{"formula": "La2BiN", "sg": "P4/nmm", "xc": "r2SCAN", "width of the photon-energy interval showing hyperbolic behaviour [eV]": 0.00, "chroma C*": 1, "lightness index L*": 67, "colour coordinate a*": -1, "b* color value (+ yellow, − blue)": -1, "integrated solar absorptance A_sol of an optically flat surface [%]": 64}
{"formula": "Zr3O2", "sg": "R-3c", "xc": "r2SCAN", "width of the photon-energy interval showing hyperbolic behaviour [eV]": 0.00, "chroma C*": 4, "lightness index L*": 75.2, "colour coordinate a*": 2, "b* color value (+ yellow, − blue)": 3, "minimum plasma energy over polarizations [eV]": 1.45}
{"formula": "W5Nb3", "sg": "Im-3m", "xc": "r2SCAN", "width of the photon-energy interval showing hyperbolic behaviour [eV]": 0.00, "chroma C*": 3, "lightness index L*": 79, "colour coordinate a*": 2, "b* color value (+ yellow, − blue)": 2, "minimum plasma energy over polarizations [eV]": 7.58}
{"formula": "NiFe4", "sg": "R-3m", "xc": "r2SCAN", "width of the photon-energy interval showing hyperbolic behaviour [eV]": 0.00, "chroma C*": 4, "lightness index L*": 79, "colour coordinate a*": 3, "b* color value (+ yellow, − blue)": 3, "minimum plasma energy over polarizations [eV]": 6.75}
{"formula": "BiSnSm", "sg": "Cmcm", "xc": "r2SCAN+rVV10", "width of the photon-energy interval showing hyperbolic behaviour [eV]": 0.00, "chroma C*": 5, "lightness index L*": 77, "colour coordinate a*": 5, "b* color value (+ yellow, − blue)": 2, "minimum plasma energy over polarizations [eV]": 2.65}
{"formula": "CuRh5", "sg": "P4/mmm", "xc": "r2SCAN", "width of the photon-energy interval showing hyperbolic behaviour [eV]": 0.00, "chroma C*": 3, "lightness index L*": 91, "colour coordinate a*": 0.00, "b* color value (+ yellow, − blue)": 3, "minimum plasma energy over polarizations [eV]": 6.43}
{"formula": "AlCo4Fe", "sg": "C2/m", "xc": "r2SCAN", "width of the photon-energy interval showing hyperbolic behaviour [eV]": 0.00, "chroma C*": 5, "lightness index L*": 78, "colour coordinate a*": 4, "b* color value (+ yellow, − blue)": 3, "minimum plasma energy over polarizations [eV]": 5.65}
{"formula": "Cu6Th5", "sg": "Cmmm", "xc": "r2SCAN", "width of the photon-energy interval showing hyperbolic behaviour [eV]": 0.00, "chroma C*": 6, "lightness index L*": 87, "colour coordinate a*": -2, "b* color value (+ yellow, − blue)": 6, "minimum plasma energy over polarizations [eV]": 3.00}
{"formula": "RuNbO4", "sg": "Cmmm", "xc": "r2SCAN", "width of the photon-energy interval showing hyperbolic behaviour [eV]": 0.00, "chroma C*": 5, "lightness index L*": 57, "colour coordinate a*": -1, "b* color value (+ yellow, − blue)": 5, "minimum plasma energy over polarizations [eV]": 2.37}
{"formula": "La2RhAu", "sg": "P21/m", "xc": "r2SCAN", "width of the photon-energy interval showing hyperbolic behaviour [eV]": 0.00, "chroma C*": 2, "lightness index L*": 76, "colour coordinate a*": -1, "b* color value (+ yellow, − blue)": -2, "minimum plasma energy over polarizations [eV]": 3.54}
{"formula": "HfGeTe", "sg": "P4/nmm", "xc": "r2SCAN", "width of the photon-energy interval showing hyperbolic behaviour [eV]": 0.50, "chroma C*": 3, "lightness index L*": 73, "colour coordinate a*": -1, "b* color value (+ yellow, − blue)": -3, "minimum plasma energy over polarizations [eV]": 1.11}
{"formula": "Co2Sc3Ge3", "sg": "Cmcm", "xc": "r2SCAN", "width of the photon-energy interval showing hyperbolic behaviour [eV]": 0.00, "chroma C*": 4, "lightness index L*": 73, "colour coordinate a*": 3, "b* color value (+ yellow, − blue)": 2, "minimum plasma energy over polarizations [eV]": 1.07}
{"formula": "NiAs-type ScTe", "sg": "P63/mmc", "xc": "r2SCAN", "width of the photon-energy interval showing hyperbolic behaviour [eV]": 0.00, "chroma C*": 9, "lightness index L*": 56, "colour coordinate a*": 9, "b* color value (+ yellow, − blue)": -2, "minimum plasma energy over polarizations [eV]": 2.84}
{"formula": "Al10Fe2Th", "sg": "Cmcm", "xc": "r2SCAN", "width of the photon-energy interval showing hyperbolic behaviour [eV]": 0.00, "chroma C*": 1, "lightness index L*": 83, "colour coordinate a*": 0.00, "b* color value (+ yellow, − blue)": 1, "minimum plasma energy over polarizations [eV]": 1.79}
{"formula": "ZnCu2GeTe4", "sg": "I-42m", "xc": "r2SCAN+rVV10", "width of the photon-energy interval showing hyperbolic behaviour [eV]": 0.00, "chroma C*": 5, "lightness index L*": 64, "colour coordinate a*": -4, "b* color value (+ yellow, − blue)": -4, "integrated solar absorptance A_sol of an optically flat surface [%]": 66}
{"formula": "RuTiO4", "sg": "Cmmm", "xc": "r2SCAN", "width of the photon-energy interval showing hyperbolic behaviour [eV]": 0.00, "chroma C*": 13, "lightness index L*": 54, "colour coordinate a*": 8, "b* color value (+ yellow, − blue)": -10, "integrated solar absorptance A_sol of an optically flat surface [%]": 68}
{"formula": "Y2AuSi3", "sg": "Fmmm", "xc": "r2SCAN", "width of the photon-energy interval showing hyperbolic behaviour [eV]": 0.00, "chroma C*": 5, "lightness index L*": 77, "colour coordinate a*": -1, "b* color value (+ yellow, − blue)": 5, "minimum plasma energy over polarizations [eV]": 2.86}
{"formula": "Cd3Na", "sg": "Fm-3m", "xc": "r2SCAN+rVV10", "width of the photon-energy interval showing hyperbolic behaviour [eV]": 0.00, "chroma C*": 3, "lightness index L*": 95, "colour coordinate a*": 0.00, "b* color value (+ yellow, − blue)": 3, "minimum plasma energy over polarizations [eV]": 7.62}
{"formula": "Cu3Ni2Ca", "sg": "Cmmm", "xc": "r2SCAN", "width of the photon-energy interval showing hyperbolic behaviour [eV]": 0.00, "chroma C*": 1, "lightness index L*": 82, "colour coordinate a*": -1, "b* color value (+ yellow, − blue)": 1, "minimum plasma energy over polarizations [eV]": 3.55}
{"formula": "Sn5SbTe4", "sg": "I4/mmm", "xc": "r2SCAN", "width of the photon-energy interval showing hyperbolic behaviour [eV]": 0.00, "chroma C*": 4, "lightness index L*": 88, "colour coordinate a*": 4, "b* color value (+ yellow, − blue)": -1, "minimum plasma energy over polarizations [eV]": 2.39}
{"formula": "β-Cu3Ti", "xc": "r2SCAN", "width of the photon-energy interval showing hyperbolic behaviour [eV]": 0.00, "chroma C*": 5, "lightness index L*": 76, "colour coordinate a*": 2, "b* color value (+ yellow, − blue)": 5, "minimum plasma energy over polarizations [eV]": 3.18}
{"formula": "Ni3Pr4C5", "sg": "C2/m", "xc": "r2SCAN", "width of the photon-energy interval showing hyperbolic behaviour [eV]": 0.00, "chroma C*": 4, "lightness index L*": 72, "colour coordinate a*": 2, "b* color value (+ yellow, − blue)": 3, "minimum plasma energy over polarizations [eV]": 1.41}
{"formula": "Heusler InCu2Sc", "sg": "Fm-3m", "xc": "r2SCAN+rVV10", "width of the photon-energy interval showing hyperbolic behaviour [eV]": 0.00, "chroma C*": 15, "lightness index L*": 73, "colour coordinate a*": 6, "b* color value (+ yellow, − blue)": 13, "minimum plasma energy over polarizations [eV]": 4.97}
{"formula": "Sn4La3", "sg": "Cmcm", "xc": "r2SCAN", "width of the photon-energy interval showing hyperbolic behaviour [eV]": 0.00, "chroma C*": 3, "lightness index L*": 77, "colour coordinate a*": 0.00, "b* color value (+ yellow, − blue)": 3, "minimum plasma energy over polarizations [eV]": 1.80}
{"formula": "Ag7Sn", "sg": "Fm-3m", "xc": "r2SCAN+rVV10", "width of the photon-energy interval showing hyperbolic behaviour [eV]": 0.00, "chroma C*": 3, "lightness index L*": 92, "colour coordinate a*": 1, "b* color value (+ yellow, − blue)": 3, "minimum plasma energy over polarizations [eV]": 6.37}
{"formula": "FeCo6", "sg": "C2/m", "xc": "r2SCAN", "width of the photon-energy interval showing hyperbolic behaviour [eV]": 0.00, "chroma C*": 5, "lightness index L*": 75, "colour coordinate a*": 1, "b* color value (+ yellow, − blue)": -5, "minimum plasma energy over polarizations [eV]": 7.60}
{"formula": "BiSc2O", "sg": "P4/nmm", "xc": "r2SCAN", "width of the photon-energy interval showing hyperbolic behaviour [eV]": 0.25, "chroma C*": 3, "lightness index L*": 68, "colour coordinate a*": -1, "b* color value (+ yellow, − blue)": -3, "minimum plasma energy over polarizations [eV]": 0.93}
{"formula": "Ti3SnO", "sg": "Pm-3m", "xc": "r2SCAN", "width of the photon-energy interval showing hyperbolic behaviour [eV]": 0.00, "chroma C*": 13, "lightness index L*": 80, "colour coordinate a*": -1, "b* color value (+ yellow, − blue)": 13, "minimum plasma energy over polarizations [eV]": 4.02}
{"formula": "Ga3OsEr", "sg": "Pm-3m", "xc": "r2SCAN", "width of the photon-energy interval showing hyperbolic behaviour [eV]": 0.00, "chroma C*": 2, "lightness index L*": 76, "colour coordinate a*": -1, "b* color value (+ yellow, − blue)": -2, "minimum plasma energy over polarizations [eV]": 3.62}
{"formula": "Mo5SiB2", "sg": "I4/mcm", "xc": "r2SCAN", "width of the photon-energy interval showing hyperbolic behaviour [eV]": 0.00, "chroma C*": 8, "lightness index L*": 79, "colour coordinate a*": 4, "b* color value (+ yellow, − blue)": 7, "minimum plasma energy over polarizations [eV]": 4.61}
{"formula": "ThMnAl", "sg": "Imma", "xc": "r2SCAN", "width of the photon-energy interval showing hyperbolic behaviour [eV]": 0.00, "chroma C*": 1, "lightness index L*": 83.3, "colour coordinate a*": 0.00, "b* color value (+ yellow, − blue)": -1, "minimum plasma energy over polarizations [eV]": 3.25}
{"formula": "ScY2Ge2", "sg": "P4/mbm", "xc": "r2SCAN", "width of the photon-energy interval showing hyperbolic behaviour [eV]": 0.00, "chroma C*": 3, "lightness index L*": 73, "colour coordinate a*": 1, "b* color value (+ yellow, − blue)": 3, "minimum plasma energy over polarizations [eV]": 1.76}